Simulation summary

Sc2Co3In [P63/mmc] by PET-OMat-S (machine-learned potential) (remark: doubtful: it relaxed to a cell whose proportions differ from the given one's by over 8%) -> elastic constant C44 12.95 GPa, Poisson's ratio (Hill average) 0.382, longitudinal speed of sound in a polycrystal 4.739 km/s, transverse speed of sound in a polycrystal 2.068 km/s, elastic Debye temperature 278.0 K
La2Rh4CoBi3 [P-4m2] by MACE-MPA-0 (machine-learned potential) -> elastic constant C44 21.19 GPa, Poisson's ratio (Hill average) 0.416, longitudinal speed of sound in a polycrystal 3.417 km/s, transverse speed of sound in a polycrystal 1.293 km/s, elastic Debye temperature 155.4 K
GdInS₂ [#166] by MACE-MPA-0 (machine-learned potential) -> elastic constant C44 13.98 GPa, Poisson's ratio (Hill average) 0.254, longitudinal speed of sound in a polycrystal 3.373 km/s, transverse speed of sound in a polycrystal 1.936 km/s, elastic Debye temperature 213.7 K
Pt3AgZn2 [P4/mmm] by PET-OMAD-S (machine-learned potential) -> elastic constant C44 77.78 GPa, Poisson's ratio (Hill average) 0.357, longitudinal speed of sound in a polycrystal 4.045 km/s, transverse speed of sound in a polycrystal 1.907 km/s, elastic Debye temperature 261.9 K